* CuIr (R-3m): r2SCAN shear modulus of elasticity 107 GPa, Young's modulus 281 GPa
* ordered Hf0.5Zr0.5F4 (C2): r2SCAN shear modulus of elasticity 84 GPa, Young's modulus 211 GPa